LaPtGa [Pnma], r2SCAN structure, axes b < a < c | LAK | (ρ₀λ)_a, constant mean free path 23.5 ×10⁻¹⁶ Ω m² | (ρ₀λ)_b, constant mean free path 20.4 ×10⁻¹⁶ Ω m² | (ρ₀λ)_c, constant mean free path 26.9 ×10⁻¹⁶ Ω m² | ρ×λ figure of merit (constant mean free path, from the isotropic average of the conductivity tensor) 23.3 ×10⁻¹⁶ Ω m²